Calculated properties

near-interfacial O_i defect in the SiO₂-on-4H-SiC(112̄0) structure, amorphous SiO₂ layer, 1.0 Å away from interface 2, bonded to 2 silicon atom(s) when the charge is +2 and 2 when it is -2 by DFT-HSE06 (remark: one site in one model; one charge is only metastable; its rebonding leaves an atom further out short of a bond; this method missed its lab check; includes rebonding) → vertical level above valence band of 4H-SiC (charge -1 to 0) 0.02 eV, relaxation energy after the vertical transition (charge -1 to 0) 3.16 eV, mass-weighted displacement ΔQ between the charge states (0/-1) 14.3 amu^½ Å